AlC3N5 (Pnma) was studied in r2SCAN+rVV10, where its net magnetization equals 0.00 μB/atom.
MoAl3O6 (R-3, rhombohedral) was studied in DFT (r2SCAN), where its net magnetization equals 0.00 μB/atom.
Within r2SCAN+rVV10, Ca3IrO5 (P-1) is found to have a net magnetization of 0.00 μB/atom.
OsBa2C2 (C2/m, monoclinic) was studied in DFT (r2SCAN), where its net magnetization equals 0.00 μB/atom.
BeCd2Te3 (P6_1, hexagonal) was studied in r2SCAN+rVV10, where its net magnetization equals 0.00 μB/atom.
LaMoN3 (C2/c) was studied in DFT-PBEsol, where its net magnetization equals 0.00 μB/atom.
Within DFT (r2SCAN), Fe8TaZrHf2 (P3m1, trigonal) is found to have a net magnetization of 1.27 μB/atom.
In2GeSe2 (P-3m1, trigonal) was studied in r2SCAN+rVV10, where its net magnetization equals 0.00 μB/atom.
CuB2O4 (P-1, triclinic) was studied in r2SCAN+U, where its net magnetization equals 0.00 μB/atom.
Mn2NF (Cmcm, orthorhombic) was studied in DFT (r2SCAN), where its net magnetization equals 0.40 μB/atom.
Within r2SCAN+rVV10, Ta2Os2Mg3K7O12F9 (P4/nmm, tetragonal) is found to have a net magnetization of 0.00 μB/atom.
Within DFT (r2SCAN), CoAl2 (C2/m) is found to have a net magnetization of 0.00 μB/atom.